Calculated properties

Crystal; Space group; System; Method; Remark; Isotropic ²⁷Al hyperfine coupling a [MHz]; Axial ²⁷Al hyperfine coupling b (A∥ = a + 2b) [MHz]
theta-aluminum(III) oxide; #12; oxygen-site vacancy next to an oxygen-site vacancy, charge +1, spin 1/2, on the O site with 3 Al at a mean 1.83 Å and the O site with 3 Al at a mean 1.79 Å, about C1 symmetry, nucleus: Al with 5 O at 1.83 to 1.96 Å, 3.23 Å from the atom with the most spin; PBEsol on HSE06 geometries; "this charge is never the stable one; the isotropic part lacks core polarization"; 34.9; 3.30